Computed values

fcc elemental silver(001) surface, 10.4-Å-thick slab | DFT-LDA (remark: doubtful: it includes the strain energy of another functional's geometry) | surface formation energy: 1.2 J/m^2; vs experimental value: Ag (Fm-3m): mean surface energy = 1.14 J/m² (crystal-vapour)
Ni₂SeS(112̄0) surface (No. 187), 5.4-Å-thick slab | GGA-PBE | surface formation energy: 0.4 J/m^2
GeSiCSn (R3m), (11-20) surface, 3.7 Å film | GGA-PBE (remark: doubtful: it includes the strain energy of another functional's geometry) | surface formation energy: 0.9 J/m^2
Sc-Au compound ScAu₂ (No. 139), (100) slab, 7.0-Å-thick slab | MACE-MPA-0 (machine-learned potential) | surface formation energy: 1.4 J/m^2
vanadium diantimonide(101) surface (No. 140), 4.2-Å-thick slab | r²SCAN (remark: doubtful: it includes the strain energy of another functional's geometry) | surface formation energy: 0.8 J/m^2
gallium(III) arsenide(0001) surface (No. 166), 6.7-Å-thick slab | PBEsol+D3 (remark: doubtful: it includes the strain energy of another functional's geometry) | surface formation energy: 1.1 J/m^2; vs experimental value: GaAs (F-43m): surface energy = 0.76 J/m² (single crystal, (110) face, double cantilever beam)
Ag-Cu-Au-Sn compound AgCu₂AuSn₂ (No. 107), (100) slab, 4.2-Å-thick slab | GGA-PBE | surface formation energy: 0.7 J/m^2
Ta-Nb compound Ta₅Nb (No. 10), (100) slab, 8.5-Å-thick slab | GGA-PBEsol | surface formation energy: 2.9 J/m^2